Calculated properties

Task: estimate the HSE06 hybrid DFT result for MgYAu2Cd2 (P-3m1) (remark: without LO-TO splitting).
Answer: top optical phonon 227 cm⁻¹

Q: What does r2SCAN meta-GGA give for CoLaP (I4$_{1}$md, No. 109) (remark: doubtful: a missing or small moment may come from starting with too little spin, or none; without LO-TO splitting)?
A: The top optical phonon is 307 cm⁻¹.